Calculated properties

We ran transition-state theory on HSE06-D3(BJ)//r²SCAN+rVV10 on the etch step (*O)2Si(OH)2 + H2O(g) + H2O(g) → (*O)Si(OH)3 + *OH + H2O(g) (H2O breaking the Si-O back bond, with a second H2O as the proton's relay; once the site has reacted with 1 H2O) on amorphous SiO2 with 4.1 OH per nm² (at the Si that starts bonded to O at 1.62, O at 1.63, O at 1.63 and O at 1.64 Å, whose 1.63 Å bond breaks, 1.45 nm² cell) (remark: r2SCAN+rVV10 missed its lab check on barriers; a higher saddle may lie on the way; one patch of a glass that a learned potential made; one site of one small amorphous model; the surface is metastable, as it has a lower form) and found that its log₁₀ of the surface reaction rate constant k (s⁻¹) from the adsorbed state at 25 °C is -11.3, its log₁₀ of the surface reaction rate constant k (s⁻¹) from the adsorbed state at 250 °C is -1.9 and its log₁₀ of the surface reaction rate constant k (s⁻¹) from the adsorbed state at 600 °C is 3.0.

When the reaction Si-H* + MoO2Cl2 → Si-MoO2Cl* + HCl (ligand exchange on a hydrogen-ended surface) on Si(111), with one H on each top Si atom (cell cross-section 1.15 nm² parallel to the surface) is calculated with transition-state theory on rev-vdW-DF2//r²SCAN+rVV10 (remark: not checked against measurements), the log10 k (s⁻¹) for barrier crossing from the adsorbed state, 300 °C is 0.4 and the log10 k (s⁻¹) for barrier crossing from the adsorbed state, 400 °C is 2.2.